r²SCAN, for the best-conducting or the mean polarisation gives Pt3Al5Si in Imm2 a ħω_p of the lowest plasmon (most conductive polarisation or polarisation average) of 2.84 eV. DFT-r2SCAN gives Sc4SnN3 in P3m1 a crystallographic density D_x of 5.02 g/cm3, a signed distance to the hull of all other phases (positive above) of 22 meV/atom, a cohesive energy of the solid of 6.00 eV atom⁻¹ and a density of states at the Fermi level of 0.21 per eV per atom. anisotropic Eliashberg theory in PBEsol gives CaZnPb in P6_3mc an anisotropic Eliashberg T_c of 0.0 K. DFT-r2SCAN predicts that NaY(PO4)F in C2/m has a net spin moment of 0.0 μB/atom.